First-principles data

At the rev-vdW-DF2 level, the band of the O-H stretch of hydrogen-bonded OH bonded to Si (mixed with the O-H stretch of hydrogen-bonded OH bonded to Ge; the lower in wavenumber of 2 such; one mode per cell) at the reacting site before the step Ge-O-H* + Hf(NMe2)4 → Ge-O-Hf(NMe2)3* + HNMe2 (earlier: GeCl4 binds at O-H and loses Cl as HCl, then H2O replaces the grafted group's Cl with OH, releasing HCl (three times)) on hydroxylated α-cristobalite SiO2(101) (single silanols, 4.9 OH/nm²) (1.6 nm² cell) (remark: not checked against measurements) shows an out-of-plane IR intensity per cell of 93 km/mol.

According to GGA-PBEsol, the band of the antisymmetric C-H stretch of CH3 bonded to Si (2 modes per cell) at the reacting site after the step SiH3CH3(g) → SiH2CH3* + H* (at the two atoms of one dimer (bare Si and bare Si)) on clean Si0.25Ge0.75(001)-2×1 (2.5 nm² cell) (remark: not checked against measurements; the product may have lower forms) has an out-of-plane IR intensity per cell of 1.4 km/mol.